When the surface reaction Ru(CH$_3$C(CH)CHC(CH$_2$)CH$_3$)_ads → Ru_ads + CH$_3$C(CH)CHC(CH$_2$)CH$_3$_ads on Ru(0001) is calculated with harmonic transition-state theory on r2SCAN+rVV10//rev-vdW-DF2 (remark: the same calculation in rev-vdW-DF2 missed its lab check on barriers), the log10 of the forward rate constant in s⁻¹ (200 °C) is 6.8, the log10 of the forward rate constant in s⁻¹ (300 °C) is 7.7, the log10 of the forward rate constant in s⁻¹ (400 °C) is 8.4 and the log10 of the backward rate constant in s⁻¹ (300 °C, per site at unit coverages) is 3.8.

When the reaction N2H4* + F* → NH2NH* + HF* on Mo(321) is calculated with harmonic transition-state theory on optB88-vdW//rev-vdW-DF2 (remark: the same calculation in rev-vdW-DF2 missed its lab check on barriers), the log10 of the forward rate constant in s⁻¹ (200 °C, per site at unit coverages) is -0.2, the log10 of the forward rate constant in s⁻¹ (300 °C, per site at unit coverages) is 2.2, the log10 of the forward rate constant in s⁻¹ (400 °C, per site at unit coverages) is 3.8 and the log10 of the backward rate constant in s⁻¹ (300 °C, per site at unit coverages) is 10.3.